Computed values

According to HSE, Sn-site Ag (Ag<sub>Sn</sub>) in Pb<sub>3</sub>SnSe<sub>2</sub>Te<sub>2</sub> (P4mm) (1/4 substitution) (remark: doubtful: it includes the strain energy of another functional's geometry) has a substitution energy of 0.53 eV.

According to SOGGA, P-site Sb (Sb<sub>P</sub>) in Al<sub>2</sub>BP<sub>2</sub>As (I-4m2) (1/18 substitution) (remark: doubtful: it includes the strain energy of another functional's geometry) has a substitution energy of 1.17 eV.

At the r²SCAN level, Cr-site Co (Co<sub>Cr</sub>) in WMo<sub>3</sub>CrC<sub>5</sub> (Amm2) (1/5 substitution) shows a substitution energy of 1.70 eV.

According to GGA-PBEsol, Au-site Zn (Zn<sub>Au</sub>) (10-fold site) in MgAu<sub>5</sub>As (P4/mmm) (1/20 substitution) has a substitution energy of -0.19 eV.

At the r2SCAN+rVV10 level, Ag substituting for Si in Fe5B2Si (I4/mcm) (1 in 4) (remark: doubtful: it includes the strain energy of another functional's geometry) shows a substitution energy of 3.48 eV.

At the GGA-PBEsol level, Pt substituting for Co in Y2Co2Zn (Immm) (1 in 12) (remark: doubtful: it relaxed to a cell whose proportions differ from the given one's by over 8%) shows a substitution energy of -1.86 eV.

At the HSE level, Si-site Te (Te<sub>Si</sub>) in 3C-SiC (F-43m) (1/16 substitution) (remark: doubtful: it includes the strain energy of another functional's geometry) shows a substitution energy of 7.36 eV.

According to r2SCAN+D3(BJ), S-site I (I<sub>S</sub>) (next to 3 Mo) in TaMoS<sub>4</sub> (P-6m2) (1/16 substitution) has a substitution energy of 1.30 eV.

At the MACE-MPA-0 (machine-learned potential) level, In-site Pb (Pb<sub>In</sub>) (site 1 of 2) in Mg<sub>12</sub>AuIn<sub>3</sub> (P4/mmm) (1/6 substitution) shows a substitution energy of 0.11 eV.

At the r2SCAN+D3(BJ) level, P-site Se (Se<sub>P</sub>) in Sc<sub>2</sub>HfP<sub>2</sub> (P4/mbm) (1/16 substitution) shows a substitution energy of 0.18 eV.

At the HSE level, In substituting for Sn (site 1 of 4) in Sn4GeS4Se (Cm) (1 in 12) (remark: doubtful: it includes the strain energy of another functional's geometry) shows a substitution energy of -0.06 eV.

At the LDA level, In-site Pt (Pt<sub>In</sub>) in rock-salt InAs (Fm-3m) (1/16 substitution) (remark: doubtful: it includes the strain energy of another functional's geometry) shows a substitution energy of -0.65 eV.

According to PET-OMat-S (machine-learned potential), Pd-site Pt (Pt<sub>Pd</sub>) in PdCu<sub>6</sub>Zn (P-6m2) (1/6 substitution) has a substitution energy of -0.18 eV.

According to HSE, Sn-site Al (Al<sub>Sn</sub>) in NiCuSn<sub>2</sub> (P-3m1) (1/18 substitution) has a substitution energy of 0.01 eV.

At the rev-vdW-DF2 level, Ba-site K (K<sub>Ba</sub>) in BaW<sub>2</sub>O<sub>6</sub> (C2/m) (1/4 substitution) (remark: doubtful: it includes the strain energy of another functional's geometry) shows a substitution energy of 3.16 eV.

According to HSE06+D3(BJ), Ta substituting for Nb in NbWMoS6 (P3m1) (1 in 4) (remark: doubtful: the cells may differ in a second way, such as a distortion that only some of them made, so their differences needn't come from the stated change) has a substitution energy of -0.11 eV.